Ge1 Hf2 O8 Si1 (I-4m2) by LDA => HfSiO₄–HfGeO₄ mixing energy (I41/amd endmembers as reference) 9.116 meV atom⁻¹